Simulation summary

Within r²SCAN, MgCo6P4 (space group No. 187) is found to have a LSPR quality factor −ε′/ε″ (λ = 532 nm) of 0.00, a power reflection coefficient at 532 nm of 48 %, a daylight transmittance at a film thickness of 10 nm of 25 % and a ΔR between polarizations at 532 nm of 8 points.